formula & space group & method & remark & energy of mixing from ScBrI2 and ScClI2 in the Cm structure [meV/atom] \\
\hline
Sc$_{3}$BrCl$_{2}$I$_{6}$ & Cm, No. 8 & LDA & doubtful: it includes the strain energy of another functional's geometry & 0.061 \\
Sc$_{3}$Br$_{2}$ClI$_{6}$ & Cm, No. 8 & vdW-DF3-opt2 & - & 0.089 \\